## Cd0.875Pd0.125Se in P6_3mc, hexagonal, disordered solid solution
r2SCAN+rVV10 results
remark: The cell didn't keep the structure that is given, since its atoms moved up to 1.1 Å from their sites and it was strained by 9%, so its values are those of a distorted form
mean Cd–Se bond distance in the given structure: 2.65 Å
mean Pd–Se bond distance in the given structure: 2.52 Å